Computed values

- V$_5$Te$_2$ in I4/mmm, #139, at the lattice parameters of Ta$_5$Te$_2$: rev-vdW-DF2 average DOS within approximately ±0.2 eV of the Fermi level 1.139 states/eV per atom
- LaAlP$_2$O$_6$ in R-3m, #166: DFT-HSE06 calculated smallest valence-to-conduction band gap at the same k-point 4.412 eV
- LiAu$_2$ in Fd-3m, #227: OFR2 E$_{form}$ -0.30 eV atom⁻¹
- Lu$_4$SbSe$_3$ in I4/mmm, #139: DFT-r2SCAN average DOS within approximately ±0.2 eV of the Fermi level 0.423 states/eV per atom, G$_H$ 39.95 GPa, Hill-averaged Young's modulus 103.4 GPa, second-order elastic constant C$_{11}$ 204.0 GPa, second-order elastic constant C$_{12}$ 23.06 GPa, second-order elastic constant C$_{13}$ 23.20 GPa
- C$_{10}$H$_{14}$O$_4$Pt in P-1, #2, under biaxial strain of -0.5% in the (001) plane: r2SCAN+rVV10 maximum distance from Pt to its first-shell neighbors 1.986 Å, strain perpendicular to the (001) plane 0.321 %
- MnCo$_2$Ni in P4/mmm, #123: PET-OMat-S (machine-learned potential) lowest zone-centre optic mode frequency (negative when imaginary) 188.8 cm⁻¹
- C$_5$H$_5$NO$_3$S in P2$_1$/c, #14, external pressure of 4 GPa: vdW-DF-C09 (remark: doubtful) reciprocal of the direction-averaged inverse hole effective mass 6.914 m_0
- Hf$_5$Zn$_3$ in P4/mmm, #123, under biaxial strain of -3% in the (001) plane: DFT-r2SCAN calculated energy band gap 0.00 eV
- Mg4Pd2GaAl in P-6m2: PET-OMat-S (machine-learned potential) bulk modulus K 75 GPa
- half-Heusler TiPtGe in F-43m, -0.75% uniaxial strain along [110]: DFT-HSE06 (remark: doubtful: the result may have an error that comes from the set-up or the analysis) electron band mass 0.81 m_0
- Ag$_3$VTe$_4$ in P-43m, #215: DFT-PBEsol (remark: doubtful) mean high-frequency relative permittivity 9.404, orientationally averaged refractive index in the long-wavelength limit 3.067
- Nb$_3$Mo$_{13}$ in Amm2, #38, under biaxial strain of -2.4% in the (001) plane: CHGNet 0.3.0 (machine-learned potential) strain-induced change in total energy 10.81 meV per atom, mean in-plane stress (negative in compression) -4.897 GPa
- AgBGeO4 in I-4: SCAN (remark: doubtful: it includes the strain energy of another functional's geometry) E$_{form}$ -1.73 eV atom⁻¹
- Ti$_4$IrNi$_3$ in R-3m, #166, under biaxial strain of +0.8% in the (0001) plane: PET-OMat-S (machine-learned potential) volume 14.1 Å^3/atom
- Ba$_3$MnSb$_2$O$_6$ in P-3m1, #164, external pressure of 9 GPa: LDA+U average DOS within approximately ±0.4 eV of the Fermi level 0.188 states/eV per atom, electron spin polarization in an energy window around E$_F$ 12.74 %, maximum atom-resolved spin moment 4.315 μ_B
- MgAlInHfO$_6$ in R3, #146: DFT-r2SCAN volume 11.0 Å^3/atom